When La6RuIr in R-3 is calculated with r2SCAN meta-GGA, the CIE 1976 lightness is 78, the CIE 1976 a* coordinate is 2, the b* value is 4 and the chroma C* is 4.
When Sc3Se4 in Cmmm is calculated with r2SCAN meta-GGA, the CIE 1976 lightness is 59, the CIE 1976 a* coordinate is -5, the b* value is -8 and the chroma C* is 9.